Simulation summary

crystal, symmetry, system, theory, remark, result
wurtzite AlN, "P63mc, #186", "substitutional calcium impurity at the aluminum site adjacent to an aluminum vacancy defect (Ca_Al–v_Al), lowest-energy structure on the migration pathway", r2SCAN meta-GGA, the pair may not be bound; not checked against measurements, "relaxation volume (charge -4, Fermi level at the valence band top) 19.0 Å³; relaxation volume (charge -4, Fermi level at the conduction band bottom) -8.0 Å³"
3C-SiC, -, "carbon divacancy (v_C–v_C), 3C polytype, charge +1, spin 1/2, about Cs symmetry, nucleus: Si with 3 C at 1.87 to 1.91 Å and 1 Si at 2.63 Å, with the most spin, mean of 2 alike", HSE06 hybrid DFT, the isotropic part lacks core polarization, principal ²⁹Si hyperfine value (smallest in size) -190 MHz; principal ²⁹Si hyperfine value (middle in size) -192 MHz; principal ²⁹Si hyperfine value (largest in size) -281 MHz
Si, Fd-3m, "recoiling Si atom, bonded to 4 Si, 144-atom cell at 0 K, kicked along [-0.6 1 -0.49], 18° from pointing at a bonded neighbour, on a line that passes 0.7 Å from the Si atom 2.2 Å ahead, one trajectory after a recoil of 14.3 eV", r2SCAN molecular dynamics, -, potential energy over the perfect crystal's (at 3.43 fs) 0.99 eV; potential energy over the perfect crystal's (at 5.82 fs) 3.12 eV; potential energy over the perfect crystal's (at 8.52 fs) 6.27 eV; potential energy over the perfect crystal's (at 12.06 fs) 7.36 eV; potential energy over the perfect crystal's (at 17.61 fs) 4.36 eV; potential energy over the perfect crystal's (at 25.41 fs) 5.42 eV
a shorted capacitor of wurtzite Al0.75Sc0.25N (0001) between Hf(0001) electrodes, -, "8 cation planes thick, ordered alloy with zigzag chains of the rarer cation, hcp Hf strained to fit the film, single domain", PBEsol with a finer k-mesh on r2SCAN+rVV10 geometries, the same calculation in HSE06 missed its lab check; an interface reacted, electron barrier (interface that the polarization points away from) 0.79 eV; electron barrier (interface that the polarization points toward) 1.51 eV; hole barrier (interface that the polarization points away from) 2.84 eV; hole barrier (interface that the polarization points toward) 2.12 eV
reaction Mo(C6H6)* → Mo(cyclo[CCHCHCHCHCH])* + H* on Si-terminated hexagonal MoSi2(10-11), -, -, optB88-vdW//rev-vdW-DF2, this method puts whole depositions too far uphill, reaction energy (each species adsorbed separately) 0.37 eV
isolated slab with 8 metal-atom layers built from bulk ferroelectric Pca21 HfO2 in the (110) orientation, -, "polar c axis, 3 NH substituting for O per face in a 36 Å² surface cell", one-shot HSE06 on r2SCAN+rVV10 orbitals and geometries, not checked against measurements; sensitive to the arrangement of H, "change in ionisation energy from the bare film (from the bulk band edge, mean of both faces) -0.08 eV"
one Ta atom on free-standing monolayer 1H-MoS2 with Re in place of one Mo, -, at the transition state for passing through, r2SCAN+rVV10, -, shortest Ta-Mo distance 2.63 Å; deformation energy of the sheet 7.38 eV
gas-phase reaction Cr(PF3)5 → Cr(PF3)4 + PF3, -, -, ωB97M-V//PBE0-D3(BJ), this method missed its lab check, bond dissociation enthalpy at 298 K 158.8 kJ/mol; Gibbs energy of reaction at 298 K and 1 bar 109 kJ/mol; Gibbs energy of reaction at 500 K and 1 bar 74 kJ/mol; Gibbs energy of reaction at 700 K and 1 bar 40 kJ/mol
bare tungsten(110), -, "NH3 adsorbed on a full inhibitor layer of butanethiol (bound by BuSH → C4H9* + S* + ½ H2; 2.7 per nm²), 1.48 nm² slab cell, gas phase at 10 Pa", transition-state theory on optB88-vdW//r2SCAN+rVV10, r2SCAN+rVV10 missed its lab check on layers' densities and losses; includes a rearrangement of the surface, "log10 of the equilibrium fractional coverage by the intact molecule, ignoring reactions (250 °C) -9.8"
amorphous In-Zn oxide (In:Zn = 1:3), -, "O atom (bonded to 2 In and 2 Zn; 3.05 Å from the defect) (the higher in coupling of 2 such) at an O vacancy holding one H (charge +1; as H on metal; the missing O was bonded to 1 In and 3 Zn; nearest metals Zn at 2.0 Å, Zn at 2.0 Å, In at 2.4 Å, Zn at 2.4 Å and Zn at 3.2 Å)", HSE06 on r2SCAN geometries, such values missed their lab check; a learned potential made the glass, quadrupole coupling C_Q of ¹⁷O 1.70 MHz
bare Pt(111), -, "reaction Ru(dmbd)(CO)3 → C9H9O3Ru* + H* (by C-H scission; Ru(dmbd)(CO)3 = tricarbonyl(2,3-dimethylbutadiene)ruthenium), 1.07 nm² cell", optB88-vdW//r2SCAN+rVV10, r2SCAN+rVV10 missed its lab check on barriers; its electronic state is in doubt; the adsorbed molecule has a nearly broken bond, activation barrier (from the adsorbed state) 0.67 eV
HfSiO4, I41/amd, "interstitial B, in the lowest form on its migration path", DFT (PBEsol), a rival form or path lies close; not checked against measurements, "lowest principal value of the elastic dipole (positive if it expands the crystal) (charge -1, Fermi level at the valence band top) 7.4 eV; middle principal value of the elastic dipole (positive if it expands the crystal) (charge -1, Fermi level at the valence band top) 17.2 eV; highest principal value of the elastic dipole (positive if it expands the crystal) (charge -1, Fermi level at the valence band top) 29.4 eV"